{"compound": "Pd₃Pt₃Ag₂", "space_group": "C2/m, monoclinic", "method": "r2SCAN meta-GGA", "mean bond length at the Pd site for 12-fold coordination [Å]": 2.798, "mean bond length at the Pt site for 12-fold coordination [Å]": 2.798}
{"compound": "Ni₅Pd₃Ag₂", "space_group": "C2, monoclinic", "method": "r2SCAN meta-GGA", "mean bond length at the Pd site for 12-fold coordination [Å]": 2.651, "mean bond length at the Ni site for 12-fold coordination [Å]": 2.669}
{"compound": "Ag₃PdAuSn", "space_group": "P1, triclinic", "method": "r2SCAN meta-GGA", "mean bond length at the Pd site for 12-fold coordination [Å]": 2.918}
{"compound": "Mo2Pd5Ir", "space_group": "Amm2", "method": "r2SCAN meta-GGA", "mean bond length at the Pd site for 12-fold coordination [Å]": 2.759}
{"compound": "Pt₄Pd₃Au₅", "space_group": "Cm, monoclinic", "method": "r2SCAN meta-GGA", "mean bond length at the Pd site for 12-fold coordination [Å]": 2.828, "mean bond length at the Au site for 12-fold coordination [Å]": 2.834}
{"compound": "Ti₂Pd₃", "space_group": "C2/m, monoclinic", "method": "DFT (PBEsol)", "mean bond length at the Pd site for 12-fold coordination [Å]": 2.763}